Formula & Symmetry & Case & Functional & Workfunction [eV] \\
\hline
(311̄)-oriented La₂Rh₂Sn surface & C2/c & - & DFT-r2SCAN & 3.26 \\
(131)-oriented Sc₂Zn surface & Cmcm & - & DFT-r2SCAN & 3.67 \\
(210)-oriented La₃Ni₂Ge₂ surface & Pbcm & spin-paired calculation & DFT-PBEsol & 3.08 \\
ThPd3 & Pm-3m & (110) surface & DFT-r2SCAN & 3.90 \\
(210)-oriented cubic perovskite strontium chromite surface & Pm3̄m & - & DFT-r2SCAN & 4.01 \\
(130)-oriented Ni₂PdP surface & I4̄ & spin-paired calculation & DFT-r2SCAN & 4.65 \\
(101̄1)-oriented La₂GdO₃ surface & P3̄m1 & - & DFT-r2SCAN & 2.63 \\
(112̄8)-oriented Th₂NiP₂ surface & P6₃/mmc & spin-paired calculation & DFT-r2SCAN & 3.02 \\
(150)-oriented Ti₂ZnN surface & Cmcm & - & DFT-r2SCAN & 3.72 \\
Ca2Pd3Cu & R-3m & (01-15) surface & DFT-r2SCAN & 3.37 \\
O3-NaTiO2 & R-3m & (10-14) surface & DFT-r2SCAN & 1.56 \\
(131)-oriented Ru₃Al₂Si surface & Cmmm & - & DFT-r2SCAN & 4.74 \\